* Ti(OMe)4 adsorbed on a free monolayer of MoS2, molecularly adsorbed at 0.72 per nm²: r2SCAN+rVV10 minimum nonbonded Ti(ads)···S(surf) distance 3.39 Å, largest adsorption-induced change in Ti-O bond length 0.018 Å
* TiCl4 adsorbed on monolayer WS2 (freestanding), molecularly adsorbed at 0.72 per nm²: r2SCAN+rVV10 minimum nonbonded Ti(ads)···S(surf) distance 3.93 Å, largest adsorption-induced change in Ti-Cl bond length 0.003 Å